Computed values

According to r2SCAN+U, CsMo₂O₁₃P₃ (P2₁, #4) has a magnetic moment per atom of 0.0 μ_B/atom.

At the DFT-r2SCAN level, La5Rh2O12 (C2/m) shows a magnetic moment per atom of 0.0 μ_B/atom.

At the DFT-r2SCAN level, ScMn6AlGe5 (P-6m2) shows a magnetic moment per atom of 0.0 μ_B/atom.

At the DFT-r2SCAN level, Ir₅CoHf₆ (P2/m, #10) shows a magnetic moment per atom of 0.0 μ_B/atom.